Computed values

Task: estimate the DD-PBE0 on HSE06 geometries result for the Al_Zn-V_Zn complex in B4 ZnO (charge +1, spin 1, about Cs symmetry, nucleus: Zn with 4 O at 1.94 to 2.00 Å, 2.0 Å from the atom with the most spin, mean of 2 alike, the higher in isotropic coupling's size of 2 such).
Answer: ⁶⁷Zn electric quadrupole coupling e²qQ/h 16.9 MHz and spin-up minus spin-down electron count in the atom's Voronoi cell 0.007 electrons